First-principles data

Task: estimate the transition-state theory on PBE0-D3(BJ) on r2SCAN+rVV10 geometries result for one NH3 molecule in amorphous-phase As2Se3 (remark: not checked against measurements; a learned potential made the glass; uncertain by an order of magnitude or more; a real film may be far more permeable; in some cells one of the path's saddles is unconfirmed, so the barrier may be too low, or a lower path may be missing).
Answer: log10 of the permeability coefficient in mol/(m·s·Pa) at infinite dilution and 200 °C, median over 5 simulation cells -19.2 and log10 of the permeability coefficient in mol/(m·s·Pa) at infinite dilution and 400 °C, median over 5 simulation cells -18.1

Q: What does transition-state theory on r2SCAN+rVV10 give for one N2 molecule in amorphous-phase LaAlO3 (at one cell's bottleneck, in a ring of 2 Al, 2 La and 4 O atoms, centred 1.66 Å from the nearest atom of the undisturbed glass, closest contact N to O 2.46 Å) (remark: not checked against measurements; a learned potential made the glass; bonds of the glass change; a lower path may be missing; uncertain by an order of magnitude or more; a real film may be far more permeable)?
A: The log10 permeability coefficient (mol m⁻¹ s⁻¹ Pa⁻¹) for that cell at 25 °C, dilute gas is -71.7, the log10 permeability coefficient (mol m⁻¹ s⁻¹ Pa⁻¹) for that cell at 200 °C, dilute gas is -50.9 and the log10 permeability coefficient (mol m⁻¹ s⁻¹ Pa⁻¹) for that cell at 400 °C, dilute gas is -40.3.

Task: estimate the transition-state theory on r2SCAN+rVV10 result for one Ne atom in amorphous-phase InGaZnO4 (at one cell's bottleneck, in a ring of 2 Ga, 1 In, 2 Zn and 5 O atoms, centred 0.91 Å from the nearest atom of the undisturbed glass, closest contact Ne to Zn 2.15 Å) (remark: not checked against measurements; a learned potential made the glass; bonds of the glass change; the top is approximate, as no saddle converged; uncertain by an order of magnitude or more; a real film may be far more permeable).
Answer: log10 permeability coefficient (mol m⁻¹ s⁻¹ Pa⁻¹) for that cell at 25 °C, dilute gas -49.5, log10 permeability coefficient (mol m⁻¹ s⁻¹ Pa⁻¹) for that cell at 200 °C, dilute gas -36.2 and log10 permeability coefficient (mol m⁻¹ s⁻¹ Pa⁻¹) for that cell at 400 °C, dilute gas -29.5

Q: What does transition-state theory on r2SCAN+rVV10 give for one Cl2 molecule in organosilicate glass (SiCOH) with one methyl group to each Si (modelled as Si22C22O33H66) (at one cell's bottleneck, centred 1.19 Å from the nearest atom of the undisturbed glass, closest contact Cl to H 2.64 Å) (remark: not checked against measurements; the glass is a bond-switching model; for the intact gas, which may also react with the glass; what the saddle joins is unconfirmed; the barrier is only a lower bound for its path; one of the path's saddles is unconfirmed, so the barrier may be too low; a lower path may be missing; uncertain by an order of magnitude or more; a real film may be far more permeable)?
A: The log10 permeability coefficient (mol m⁻¹ s⁻¹ Pa⁻¹) for that cell at 25 °C, dilute gas is -21.4, the log10 permeability coefficient (mol m⁻¹ s⁻¹ Pa⁻¹) for that cell at 200 °C, dilute gas is -19.2 and the log10 permeability coefficient (mol m⁻¹ s⁻¹ Pa⁻¹) for that cell at 400 °C, dilute gas is -18.0.